According to r²SCAN, Sr23Hf4OsO32 (Cmmm) has a density of 5.58 g/cm³, a signed distance to the hull of all other phases (positive above) of 100 meV/atom and a cohesive energy (E_coh) of 5.80 eV per atom.
At the B3LYP level, Ba8Sr7CaBi8In8O48 (P1) shows a cell volume per atom of 15.1 A^3/atom.
At the r²SCAN level, F as a dilute alloying solute in Ti₂Mo₂C₃ (#12) shows an enthalpy of solution of F substituting for C of -2.32 eV, a solution energy of F on the C site at saturation of 2.13 eV and a volume change per F atom substituting for C of 2.4 Å^3.
At the r2SCAN+U level, Sr₇Ca₂Mn₃V₂O₂₀ (#12) shows a magnetic moment of 0.00 μ_B/atom.
At the r²SCAN level, a stannite Cu₂HgSnTe₄(001) slab (remark: on (001), O next to Cu, H to Te) shows a DFT-r2SCAN reaction barrier for H₂O dissociation from the adsorbed molecular precursor of 1.89 eV, a kinetic barrier to dissociative adsorption of H₂O gas with the r2SCAN meta-GGA of 1.53 eV, a H₂O dissociated-state energy with the fragments next to each other (r2SCAN meta-GGA) of 1.42 eV and a transition-state (TS) energy for H₂O splitting at the r2SCAN level of 1.533 eV.
According to r²SCAN, a MgZn2-type KAu₂(101̄2) slab has a workfunction of 2.32 eV.
According to r²SCAN, a LaMg₂Ni₉(011̄5) slab (#166) has a surface energy per unit area of 1.78 J m-2.
According to r²SCAN, TiCoSi (#62) has a maximum local magnetic moment of 0.68 μB, a magnetic polarization J of 0.25 T, a magnitude of the spin polarisation of the Fermi-level density of states of 16 % and an energetic preference for ferromagnetism over the lowest-lying alternative ordering of 17 meV per magnetic atom.
According to r²SCAN, KLu₂CuS₄ (#63) has a r2SCAN electronic dielectric constant of 5.88.
According to r²SCAN, a Sc₃Rh₅B₂(311) slab (#127) has a r2SCAN Ead(CO) of -2.334 eV.
According to r²SCAN, Sr₂Pt₃ (#166) has a density of 10.85 g/cm³, a signed distance to the hull of all other phases (positive above) of 166 meV/atom, a cohesive energy (E_coh) of 4.90 eV per atom and a Fermi-level density of states of 0.44 per eV per atom.
At the r²SCAN level, NaLaSb (#194) shows a cell volume per atom of 30.2 A^3/atom.